Relaxed structures from a DFT study of the step RuO4 → RuO3* + O* on bare Pt(111)

They can include metastable forms, forms that only their symmetry keeps from distorting, and reference structures, such as a clean host or a free molecule. Many lattices were held, and may come from another functional. Learned potentials proposed many of the starting structures, and made any amorphous part.

A slab (4 O, 64 Pt and 1 Ru atoms), relaxed in r2SCAN+rVV10 with the first 32 atoms held:
69
Lattice="11.1024 0 0 -5.5512 9.615 0 0 0 20" pbc="T T F"
Pt 0 1.602 4.75
Pt 2.776 1.602 4.75
Pt 5.551 1.602 4.75
Pt 8.327 1.602 4.75
Pt -1.388 4.006 4.75
Pt 1.388 4.006 4.75
Pt 4.163 4.006 4.75
Pt 6.939 4.006 4.75
Pt -2.776 6.41 4.75
Pt 0 6.41 4.75
Pt 2.776 6.41 4.75
Pt 5.551 6.41 4.75
Pt -4.163 8.814 4.75
Pt -1.388 8.814 4.75
Pt 1.388 8.814 4.75
Pt 4.163 8.814 4.75
Pt 1.388 0.801 7.016
Pt 4.163 0.801 7.016
Pt 6.939 0.801 7.016
Pt 9.715 0.801 7.016
Pt 0 3.205 7.016
Pt 2.776 3.205 7.016
Pt 5.551 3.205 7.016
Pt 8.327 3.205 7.016
Pt -1.388 5.609 7.016
Pt 1.388 5.609 7.016
Pt 4.163 5.609 7.016
Pt 6.939 5.609 7.016
Pt -2.776 8.012 7.016
Pt 0 8.012 7.016
Pt 2.776 8.012 7.016
Pt 5.551 8.012 7.016
Pt 2.787 0.022 9.294
Pt 1.4 2.404 9.302
Pt 4.162 2.409 9.332
Pt 6.946 2.433 9.297
Pt 9.712 2.404 9.255
Pt -2.773 4.808 9.273
Pt 0.028 4.794 9.295
Pt 2.784 4.801 9.296
Pt 5.543 4.794 9.3
Pt -4.153 7.199 9.263
Pt -1.408 7.189 9.293
Pt 1.387 7.214 9.251
Pt 4.199 7.193 9.297
Pt -5.548 9.612 9.256
Pt 0.006 9.612 9.252
Pt 2.779 9.61 9.258
Pt -0.016 1.59 11.537
Pt -1.386 3.979 11.549
Pt 2.747 6.448 11.54
Pt -4.178 8.802 11.528
Pt 2.798 1.5 11.643
Pt 5.606 1.529 11.559
Pt 8.352 1.558 11.573
Pt 6.979 3.883 11.627
Pt 4.232 4.011 11.613
Pt 1.311 4.052 11.618
Pt 0.032 6.441 11.576
Pt -2.663 6.46 11.614
Pt 5.48 6.485 11.609
Pt -1.323 8.799 11.568
Pt 1.417 8.81 11.588
Pt 4.152 8.835 11.569
O 6.959 5.611 12.702
O 4.033 4.137 13.629
O 2.609 1.682 13.652
Ru 2.403 3.444 13.835
O 1.331 4.069 14.955

A slab (4 O, 64 Pt and 1 Ru atoms), relaxed in rev-vdW-DF2 with the first 32 atoms held:
69
Lattice="11.1024 0 0 -5.5512 9.615 0 0 0 20" pbc="T T F"
Pt 0 1.602 4.75
Pt 2.776 1.602 4.75
Pt 5.551 1.602 4.75
Pt 8.327 1.602 4.75
Pt -1.388 4.006 4.75
Pt 1.388 4.006 4.75
Pt 4.163 4.006 4.75
Pt 6.939 4.006 4.75
Pt -2.776 6.41 4.75
Pt 0 6.41 4.75
Pt 2.776 6.41 4.75
Pt 5.551 6.41 4.75
Pt -4.163 8.814 4.75
Pt -1.388 8.814 4.75
Pt 1.388 8.814 4.75
Pt 4.163 8.814 4.75
Pt 1.388 0.801 7.016
Pt 4.163 0.801 7.016
Pt 6.939 0.801 7.016
Pt 9.715 0.801 7.016
Pt 0 3.205 7.016
Pt 2.776 3.205 7.016
Pt 5.551 3.205 7.016
Pt 8.327 3.205 7.016
Pt -1.388 5.609 7.016
Pt 1.388 5.609 7.016
Pt 4.163 5.609 7.016
Pt 6.939 5.609 7.016
Pt -2.776 8.012 7.016
Pt 0 8.012 7.016
Pt 2.776 8.012 7.016
Pt 5.551 8.012 7.016
Pt 2.786 0.02 9.312
Pt 1.396 2.404 9.319
Pt 4.159 2.409 9.349
Pt 6.944 2.431 9.318
Pt 9.712 2.402 9.276
Pt -2.772 4.808 9.289
Pt 0.024 4.796 9.312
Pt 2.781 4.802 9.311
Pt 5.544 4.796 9.313
Pt -4.154 7.204 9.28
Pt -1.408 7.192 9.316
Pt 1.386 7.214 9.273
Pt 4.196 7.195 9.318
Pt -5.548 9.612 9.277
Pt 0.006 9.613 9.275
Pt 2.778 9.611 9.279
Pt 5.598 1.539 11.595
Pt -0.016 1.59 11.576
Pt 8.347 1.564 11.608
Pt -1.383 3.98 11.582
Pt 4.216 4.009 11.644
Pt 0.025 6.436 11.608
Pt 2.748 6.444 11.575
Pt -2.68 6.454 11.644
Pt 5.489 6.478 11.634
Pt -4.177 8.81 11.564
Pt -1.334 8.802 11.604
Pt 1.41 8.81 11.619
Pt 4.152 8.833 11.605
Pt 2.795 1.514 11.681
Pt 6.974 3.901 11.651
Pt 1.318 4.046 11.653
O 6.953 5.611 12.781
O 2.6 1.677 13.713
O 4.032 4.154 13.682
Ru 2.399 3.449 13.897
O 1.324 4.076 15.032

A slab (4 O, 64 Pt and 1 Ru atoms), relaxed in PBEsol with the first 32 atoms held:
69
Lattice="11.1024 0 0 -5.5512 9.615 0 0 0 20" pbc="T T F"
Pt 0 1.602 4.75
Pt 2.776 1.602 4.75
Pt 5.551 1.602 4.75
Pt 8.327 1.602 4.75
Pt -1.388 4.006 4.75
Pt 1.388 4.006 4.75
Pt 4.163 4.006 4.75
Pt 6.939 4.006 4.75
Pt -2.776 6.41 4.75
Pt 0 6.41 4.75
Pt 2.776 6.41 4.75
Pt 5.551 6.41 4.75
Pt -4.163 8.814 4.75
Pt -1.388 8.814 4.75
Pt 1.388 8.814 4.75
Pt 4.163 8.814 4.75
Pt 1.388 0.801 7.016
Pt 4.163 0.801 7.016
Pt 6.939 0.801 7.016
Pt 9.715 0.801 7.016
Pt 0 3.205 7.016
Pt 2.776 3.205 7.016
Pt 5.551 3.205 7.016
Pt 8.327 3.205 7.016
Pt -1.388 5.609 7.016
Pt 1.388 5.609 7.016
Pt 4.163 5.609 7.016
Pt 6.939 5.609 7.016
Pt -2.776 8.012 7.016
Pt 0 8.012 7.016
Pt 2.776 8.012 7.016
Pt 5.551 8.012 7.016
Pt 9.713 2.403 9.229
Pt -2.775 4.808 9.246
Pt -4.155 7.2 9.238
Pt 1.387 7.213 9.224
Pt -5.548 9.613 9.231
Pt 0.006 9.613 9.225
Pt 2.778 9.611 9.23
Pt 2.786 0.024 9.266
Pt 1.4 2.406 9.279
Pt 4.157 2.411 9.305
Pt 6.944 2.431 9.265
Pt 0.026 4.794 9.263
Pt 2.783 4.799 9.275
Pt 5.541 4.795 9.274
Pt -1.408 7.192 9.261
Pt 4.194 7.196 9.268
Pt 5.604 1.536 11.497
Pt -0.021 1.59 11.485
Pt 8.347 1.563 11.513
Pt -1.386 3.98 11.489
Pt 0.026 6.44 11.51
Pt 2.747 6.45 11.485
Pt -4.181 8.805 11.472
Pt -1.329 8.799 11.505
Pt 1.412 8.812 11.523
Pt 4.15 8.835 11.51
Pt 2.797 1.499 11.599
Pt 6.978 3.895 11.564
Pt 4.23 4.014 11.57
Pt 1.307 4.055 11.567
Pt -2.673 6.458 11.553
Pt 5.486 6.483 11.55
O 6.958 5.613 12.653
O 2.606 1.674 13.602
O 4.03 4.136 13.58
Ru 2.406 3.434 13.767
O 1.352 4.047 14.918
